Within MACE-MPA-0 (machine-learned potential), a RuRhCoAl₃(010) slab (space group Amm2, No. 38) (10.3 Å film) is found to have a surface energy of 2.21 J/m².
Within PW91, an YSeH(112̄0) slab (space group P6̄m2, No. 187) (3.8 Å film) is found to have a surface energy of 0.76 J/m².